## underdense amorphous InGaZnO4 of density 4.75 g/cm³, Zn atom (bonded to 4 O at 1.93 to 2.10 Å), defect-free, melt-quenched sample 8
HSE06 on r2SCAN geometries results
remark: such values missed their lab check; a learned potential made the glass
⁶⁷Zn C_Q: 27.9 MHz

## indium zinc oxide (amorphous, 1 In per 3 Zn), Zn atom (with a share of the trapped electrons; neighbours O at 1.90, 1.94 and 1.99 Å; nearest metal In at 2.66 Å; 2.36 Å from the defect) at interstitial H (charge -1; as a hydroxyl; nearest metals Zn at 2.4 Å, Zn at 2.4 Å, In at 2.5 Å, In at 2.6 Å and Zn at 3.4 Å)
HSE06 on r2SCAN geometries results
remark: such values missed their lab check; a learned potential made the glass; it may ionize in a larger cell; metals trap two of the electrons, and in HSE06 such forms are almost never as stable as charge +1
⁶⁷Zn C_Q: 35.3 MHz
asymmetry parameter η of the electric field gradient tensor: 0.18

## gallium zinc oxide (amorphous, 1 Ga per 2 Zn), Zn atom (bonded to 4 O at 1.94 to 2.13 Å), defect-free, melt-quenched sample 1
LAK on r2SCAN geometries results
remark: such values missed their lab check; a learned potential made the glass
⁶⁷Zn C_Q: 24.9 MHz

## indium zinc oxide (amorphous, 1 In per 5 Zn), Zn atom (bonded to 5 O; 3.91 Å from the defect) at an O vacancy (charge 0; the missing O was bonded to 4 Zn; nearest metals Zn at 1.5 Å, Zn at 1.8 Å, Zn at 2.0 Å, Zn at 2.4 Å and Zn at 3.2 Å)
LAK on r2SCAN geometries results
remark: such values missed their lab check; a learned potential made the glass
⁶⁷Zn C_Q: 15.3 MHz

## a-InGaZnO (In:Ga:Zn = 1:1:2), Zn atom (bonded to 4 O and 1 H; to 4 O without the defect; 2.06 Å from the defect) at interstitial H (charge -1; as H on metal; nearest metals Ga at 1.6 Å, Zn at 2.1 Å, Ga at 2.6 Å, Zn at 2.7 Å and Ga at 3.1 Å)
HSE06 on r2SCAN geometries results
remark: such values missed their lab check; a learned potential made the glass; usually not the lowest form at this charge
⁶⁷Zn C_Q: 16.8 MHz

## gallium zinc oxide (amorphous, 1 Ga per 1 Zn), Zn atom (bonded to 5 O; to 4 O without the defect; 2.44 Å from the defect) at interstitial H (charge -1; as a hydroxyl; nearest metals Ga at 2.2 Å, Ga at 2.4 Å, Zn at 2.4 Å, Zn at 2.6 Å and Zn at 2.7 Å)
LAK on r2SCAN geometries results
remark: such values missed their lab check; a learned potential made the glass; metals trap two of the electrons, and in HSE06 such forms are almost never as stable as charge +1; includes a lasting rearrangement of the glass
⁶⁷Zn C_Q: 18.9 MHz

## amorphous In-Ga-Zn oxide (In:Ga:Zn = 1:3:6), Zn atom (bonded to 4 O; 3.34 Å from the defect) at interstitial H (charge -1; as H on metal; nearest metals Ga at 1.6 Å, Zn at 2.0 Å, Zn at 2.1 Å, Zn at 3.2 Å and Zn at 3.3 Å)
HSE06 on r2SCAN geometries results
remark: such values missed their lab check; a learned potential made the glass; usually not the lowest form at this charge
⁶⁷Zn C_Q: -13.3 MHz

## amorphous In-Zn oxide (In:Zn = 1:1), Zn atom (bonded to 4 O; 2.49 Å from the defect) at interstitial H (charge -1; as a hydroxyl; nearest metals Zn at 2.4 Å, Zn at 2.4 Å, Zn at 2.5 Å, In at 2.7 Å and In at 3.0 Å)
LAK on r2SCAN geometries results
remark: such values missed their lab check; a learned potential made the glass; it may ionize in a larger cell; metals trap two of the electrons, and in HSE06 such forms are almost never as stable as charge +1
⁶⁷Zn C_Q: 18.1 MHz